Computed values

When the francium osmium hydride Fr<sub>3</sub>OsH<sub>7</sub> (space group Fmm2) is calculated with r2SCAN, the E<sub>hull</sub> is 0.0 meV atom⁻¹, the mass density is 6.93 g/cm³ and the E<sub>form</sub> (SOC) is -0.282 eV/atom.